Simulation summary

| compound | system | theory | remark | encounter complex energy relative to the infinitely separated molecule and glass [eV] |
|---|---|---|---|---|
| amorphous Al2SiO5 | reaction Al-O + H2 → Al-H + H-O of one molecule with one Al-O bond, at one 1.76 Å bond picked as typical, with the attacked Al bonded to 4 O, and the leaving O to 3 Al at angles of 114° and 128° to the bond | r2SCAN on r2SCAN+rVV10 geometries | not checked against measurements; a learned potential made the glass; the search is unsure in glasses with a metal | 0.09 |